Computed values

HSE06 on r²SCAN geometries gives an O atom (bonded to 2 In and 2 Zn; 3.64 Å from the defect) at interstitial H (charge -1; as H on metal; nearest metals In at 1.9 Å, In at 2.0 Å, Ga at 2.7 Å, Ga at 2.8 Å and Zn at 3.0 Å) in a-InGaZnO4 (cooling rate 3 K/ps) (remark: such values missed their lab check; a learned potential made the glass; usually not the lowest form at this charge) a quadrupole coupling C_Q of ¹⁷O of 3.98 MHz.